Calculated properties

Within r2SCAN+rVV10, a freestanding ZrO2 membrane with (100) faces and 4 cation layers, derived from the polar oIII polymorph (Pca2_1) (bare slab, polar direction along c) (remark: the same calculation in HSE06 missed its lab check; it may have no barrier to the lower form; only metastable; the k-mesh can miss a band edge) is found to have an IE from the bulk valence band edge (higher-E_vac face) of 8.05 eV and an ionisation energy from the bulk band edge (face with the lower vacuum level) of 7.71 eV. a substrate-free HfO2 film 6 cation layers thick, cut parallel to the (001) plane of the tetragonal P42/nmc crystal ((a, b, c) = (3.6, 3.6, 5.2) Å for indexing, bare slab in a (1 × 2) simulation cell) was studied in one-shot HSE06 on r2SCAN+rVV10 orbitals and geometries (remark: not checked against measurements; it may have no barrier to the lower form; only metastable; the k-mesh can miss a band edge), where its ionisation energy (mean of both faces) equals 8.46 eV, its EA (average of both surfaces) equals 2.99 eV and its computed band-gap energy (counting any surface states) equals 5.48 eV. Within one-shot HSE06 on r2SCAN+rVV10 orbitals and geometries, an unsupported 6-cation-layer slab model of the brookite TiO2 (001) surface (orientation given for a 9.2 × 5.4 × 5.1 Å bulk cell, each surface carrying 2 adsorbed HCl per 50 Å²) (remark: not checked against measurements; sensitive to the arrangement of H; the k-mesh can miss a band edge) is found to have an ionisation energy (mean of both faces) of 8.83 eV. Within one-shot HSE06 on r2SCAN+rVV10 orbitals and geometries, a freestanding Hf0.5Zr0.5O2 membrane with (111) faces and 5 cation layers, derived from the monoclinic P21/c polymorph (Hf and Zr ordered on alternate planes, bare slab biaxially strained by -1.5%) (remark: this method missed its lab check; the k-mesh can miss a band edge) is found to have an IE from the bulk valence band edge (higher-E_vac face) of 8.20 eV and an ionisation energy from the bulk band edge (face with the lower vacuum level) of 8.17 eV.